{"formula": "O-vacancy defect in a-In-Ga-Zn-O of metal composition In:Ga:Zn = 1:1:4 (atomic)", "case": "156-atom supercell, sample 4", "xc": "HSE06 (relaxed in HSE06)", "remark": "a learned potential made the glass; not checked against measurements; the RPA puts such levels lower in energy; corrected for the glass's own relaxation", "(+2/0) charge transition level below the conduction band minimum, between the most stable site of each charge state [eV]": 0.05}
{"formula": "cubic Mo", "sg": "Im-3m", "case": "cleavage along a (100) plane decorated with H interstitials, 2.52 H atoms/nm² (1 per 4 primitive surface cells), charge-neutral supercell, cleaved between atomic layers 1.58 Å apart", "xc": "PBEsol on rescaled r²SCAN geometries", "remark": "not checked against measurements; may be of another magnetic state", "ideal work of separation to form two relaxed surfaces [J/m²]": 6.55}
{"formula": "tetragonal ordered Ga0.5Al0.5Sb", "sg": "P-4m2", "case": "Cd at the Al position (Cd_Al), alloy with ordered site occupancies", "xc": "r²SCAN+rVV10", "Bader charge of the Cd atom in charge state -1 [e]": 0.28}
{"formula": "the gas-phase insertion RhCl3 + SiF2 → Rh(SiClF2)Cl2", "xc": "ωB97X-D3(BJ)", "r(Rh···Cl) in the product (cleaved bond) [angstrom]": 3.54, "residual Rh···Cl Mayer bond order in the product after cleavage of that bond": 0.05, "interatomic distance R(Rh-Si) of the newly created bond in the product [angstrom]": 2.30, "Rh–Si Mayer bond order in the product (new bond)": 0.97, "interatomic distance R(Si-Cl) of the newly created bond in the product [angstrom]": 2.01, "Si–Cl Mayer bond order in the product (new bond)": 1.25}
{"formula": "β-ZrF4(100) with one added ZrF4 unit", "case": "ligand transfer F* + TiCl4 → Cl* + TiFCl3, which hands Cl to the added Zr atom (originally bonded to 6 F; already with 1 Cl in place of as many F), surface area of 1.54 nm² per cell", "xc": "r²SCAN+rVV10", "remark": "the saddle may be that of another motion", "ZPVE correction to the activation barrier from the adsorbed state [eV]": -0.01, "ZPE correction to the transition-state energy (vs. separated reactants) [eV]": 0.03}
{"formula": "one Se atom on free-standing graphene with one N_4V_2 centre (a divacancy whose 4 rim atoms are N)", "xc": "rev-vdW-DF2 on r²SCAN+rVV10 geometries", "remark": "barely checked against measurements", "binding energy at the most stable site (relative to the free atom, positive if bound) [eV]": 1.60}
{"formula": "HfZrO4", "sg": "Pc", "case": "Sr on Hf's site next to a vacancy of O, polar orthorhombic phase, Hf and Zr in alternate (001) planes, charge 0, on the O site with 2 Hf at 2.04 to 2.13 Å and 1 Zr at 2.17 Å, atom: O with 2 Zr at 2.09 to 2.21 Å, 1 Hf at 2.12 Å and 1 Sr at 2.51 Å, 2.5 Å from the defect", "xc": "HSE06 ΔSCF on r²SCAN geometries", "remark": "such values missed their lab check", "O 1s XPS chemical shift vs. the equivalent site in the defect-free crystal [eV]": -0.62, "O 1s XPS chemical shift vs. the mean of all oxygen sites in the defect-free crystal [eV]": -0.37}
{"formula": "clean Ru(0001) surface", "case": "Cl atom (bonded to Si) of intact adsorbed SiMeCl3, adsorption density 0.99 nm⁻²", "xc": "r²SCAN ΔSCF on r²SCAN+rVV10 geometries", "remark": "not checked against measurements; at best metastable, as a reacted form is lower; the hole is probably overscreened in this small cell; a charge-transfer final state, so the main line may lie higher", "core-level Cl 2p3/2 binding-energy shift (relative to Cl bonded to Si in gaseous SiMeCl3, after adding the adsorbate-free surface's work function) [eV]": -0.50, "final-state (screening) part of the Cl 2p3/2 shift (relative to Cl bonded to Si in gaseous SiMeCl3, after adding the adsorbate-free surface's work function) [eV]": -1.79}
{"formula": "Ti substituting for Mo at the coincidence interface of tetragonal MoSi2(110) with bcc Ta(110)", "case": "one solute atom per 1.06 nm², matched at 3:7 surface cells, rotated by 24.7°, Ta strained by 1.4% and -3.1%", "xc": "RPBE", "remark": "not checked against measurements; an idealized interface, with no sites tried inside the Ta", "solute segregation energy to the energetically preferred site from a substitutional site in bulk MoSi2 (negative if bound) [eV]": -0.27}
{"formula": "CH3CH* fragmentation step giving CH3* + CH* on an Rh(100) slab", "xc": "harmonic transition-state theory on RPBE//rev-vdW-DF2", "log10 of the rate constant of the forward reaction in s⁻¹ at 200 °C": 2.3, "log10 of the rate constant of the forward reaction in s⁻¹ at 300 °C": 4.2, "log10 of the rate constant of the forward reaction in s⁻¹ at 400 °C": 5.6, "300 °C reverse rate constant per site at unit coverages, log10(k/s⁻¹)": 0.8}
{"formula": "α-Al2O3", "case": "Mg–Y defect pair (Mg_Al–Y_Al), charge +2, spin 3/2, about C1 symmetry, nucleus: O with 3 Al at 1.89 to 2.14 Å, with the most spin", "xc": "DD-PBE0 on HSE06 geometries", "a_iso(¹⁷O) [MHz]": -19.5, "A_dip(¹⁷O) (A∥ = A_iso + 2A_dip) [MHz]": -39.8, "¹⁷O C_Q [MHz]": -12.9, "local spin population from Voronoi analysis [electrons]": 0.773}
{"formula": "migration of germanium in the plane of the coincidence interface between Rh(111) and the Ti-terminated (111) face of TiN", "case": "periodic interface cell with 16:13 surface cells, 13.9° between the lattices, TiN strain -0.4% × -0.4%", "xc": "RPBE", "remark": "the same calculation in r2SCAN missed its lab check; an idealized interface", "substitutional germanium energy relative to the most stable germanium state there [eV]": 0.00}
{"formula": "amorphous SiO2 with 4.1 OH per nm²", "case": "band of the rock of CH3 bonded to C (mixed with the rock of CH3 bonded to N; rock of CH2 bonded to C and N; the higher in wavenumber of 2 such; one mode per cell) at the reacting site after the step O-H* + (O)2Hf(NEtMe)2* → (O)3Hf(NEtMe)* + HNEtMe (earlier: Hf(NEtMe)4 binds at O-H and loses NEtMe as HNEtMe, then the grafted group loses NEtMe as HNEtMe to another O-H), 1.5 nm² cell", "xc": "r²SCAN+rVV10", "remark": "such values missed their lab check in r2SCAN+rVV10; one small patch, and a learned potential made the glass; the product may have lower forms", "harmonic vibrational wavenumber ν̃ [cm-1]": 1238}
{"formula": "LaAlO3 glass", "case": "reaction Al-O + NH3 → Al-NH2 + H-O of one molecule with one Al-O bond, at a representative 1.81 Å Al–O bond, attacked Al coordinated by 4 O, leaving O by 2 Al and 2 La at 94°, 97° and 158° to the bond", "xc": "r²SCAN+rVV10", "remark": "a learned potential made the glass; other bonds change too", "change in zero-point energy on forming the prereaction complex from the gas-phase molecule and the empty glass [eV]": 0.14}
{"formula": "one Cs atom on free-standing monolayer 1H-MoS2 with Re in place of one Mo", "case": "where it lands", "xc": "r²SCAN+rVV10", "remark": "the spin state depends on the k-mesh", "Hirshfeld spin moment of Cs [μ_B]": 0.00, "net spin moment [μ_B]": 0.0}
{"formula": "gaseous GeH2(CO)", "case": "name: carbonyldihydridogermanium", "xc": "binary-encounter-Bethe (BEB) theory on G0W0 levels//ωB97X-D3(BJ)", "remark": "not checked against measurements", "electron ionization (EI) cross-section peak energy [eV]": 65}
{"formula": "borosilicate glass with four B to 15 Si (modelled as Si30B8O72)", "case": "reaction B-O + HCl → B-Cl + H-O of one molecule with one B-O bond, at one 1.37 Å bond picked as typical, with the attacked B bonded to 3 O, and the leaving O to 1 B and 1 Si at an angle of 131° to the bond, with the molecule beside it, before it reacts", "xc": "r²SCAN+rVV10", "remark": "the glass is a bond-switching model", "net Bader charge of the boron atom under attack [e]": 2.43, "partial charge (Bader) on the leaving O [e]": -1.61, "Bader charge on the Cl atom of the molecule [e]": -0.41, "Bader charge on the transferred H atom [e]": 0.40}
{"formula": "vapor-phase ligand metathesis of PtH(CH3)(CO)2 with BH3 giving PtH2(CO)2 and BH2CH3", "xc": "r²SCAN-D4//ωB97X-D3(BJ)", "remark": "not checked against measurements", "enthalpy change from reactants to products at 298 K [kJ mol⁻¹]": -66.3}
{"formula": "thermal ALD of HfSi on Si-terminated HfSi(210) (axes b < c < a) from Hf(CH3O)(MeCp)2(CH3), then SiH3Cl", "case": "doses: 10 Pa for 2 s then 100 Pa for 10 s, with 5 s purges", "xc": "a mean-field microkinetic model on optB88-vdW//rev-vdW-DF2 (worse than guessing on published processes)", "remark": "this model missed its lab check; the model has no sink for the precursor's carbon, so any that stays limits growth; no growth of HfSi, with solid SiC favoured; that may be false, as this functional puts deposition too far uphill", "net Hf deposition per ALD cycle at 100 °C [atoms/nm²]": 0.00, "net Si deposition per ALD cycle at 100 °C [atoms/nm²]": 0.00, "net Hf deposition per ALD cycle at 200 °C [atoms/nm²]": 0.00, "net Si deposition per ALD cycle at 200 °C [atoms/nm²]": 0.00, "net Hf deposition per ALD cycle at 300 °C [atoms/nm²]": 0.00, "net Si deposition per ALD cycle at 300 °C [atoms/nm²]": 0.00}
{"formula": "one hydrogen atom on free-standing monolayer hexagonal BN with a 21.8° tilt boundary made of pentagons and heptagons, with B–B bonds", "case": "where it lands from above, the relaxed defect's two sides differing and one being called the upper", "xc": "r²SCAN+rVV10", "signed height above the sheet's mid-plane [angstrom]": 1.21, "q_Bader(H) [e]": -0.50, "magnetic moment on H within the projector augmented-wave sphere [μ_B]": 0.06, "d_min(guest H–sheet B) [angstrom]": 1.37, "maximum atomic displacement in the sheet [angstrom]": 0.04, "total magnetic moment [μ_B]": 1}
{"formula": "RuTi", "sg": "Pm-3m", "case": "Ni migration by the vacancy mechanism, on Ru's site, paired with a vacancy of Ru", "xc": "DFT (r2SCAN)", "Bader charge on Ni at the saddle point [e]": -1.08, "μ(Ni) at the transition state [μ_B]": 0.51, "saddle-point relaxation volume [Å^3]": -0.4, "shortest Ni–Ti separation in the transition-state geometry [angstrom]": 2.57, "shortest Ni–Ru separation in the transition-state geometry [angstrom]": 2.94}
{"formula": "gaseous Hf(allyl)(NMe2)3⁻", "case": "doublet, anion of: (allyl)tris(dimethylamido)hafnium", "xc": "ωB97X-D3(BJ)", "spin population per NMe2 group (Hirshfeld)": 0.03}
{"formula": "chlorine-passivated Si0.5Ge0.5(100)-2×1 surface (one Cl on each dimer atom)", "case": "surface Si atom (bonded to Si and 2 Ge, and to In of the adsorbate; 1.9 Å below the adsorbate-free surface's top heavy atom) beside reacted InMe3 (split into CH3ClIn (with Cl from the slab, on Si) and C2H6 (with no bond to the surface)), adsorption density 0.82 nm⁻²", "xc": "r²SCAN ΔSCF on r²SCAN+rVV10 geometries", "remark": "its lab check passed, but had no case like this; one random arrangement of the alloy; other products may be lower", "BE(Si 2p3/2) relative to E_vac of the surface prior to adsorption (single-line experimental calibration) [eV]": 105.10, "Si 2p3/2 CLS relative to the substrate component [eV]": -0.21, "Si 2p3/2 CLS in the initial-state approximation, relative to the substrate peak [eV]": -0.17, "screening component of the substrate-referenced silicon 2p3/2 binding-energy shift [eV]": -0.04}
{"formula": "monoclinic HfO2", "sg": "P2_1/c", "case": "Lu–Ti defect pair (Lu_Hf–Ti_Hf), charge 0, spin 1/2, about C1 symmetry, nucleus: Ti with 7 O at 1.82 to 2.24 Å, part of the defect, 2.08 Å from the atom with the most spin", "xc": "PBEsol on HSE06 geometries", "remark": "transition-metal guests' couplings missed their lab check; the orbital term is left out, and may be large", "A_dip(⁴⁷Ti) (A∥ = A_iso + 2A_dip) [MHz]": -0.14}